DFT results

Q: What does SevenNet-l3i5 (machine-learned potential) give for La3SnO in Pm-3m?
A: The wavenumber of the lowest-lying optical phonon at the Brillouin zone centre (negative if imaginary) is 15.10 cm-1.

Q: What does PET-OMAD-S (machine-learned potential) give for Mg2LuAs2 in P-3m1?
A: The wavenumber of the lowest-lying optical phonon at the Brillouin zone centre (negative if imaginary) is 99.92 cm-1.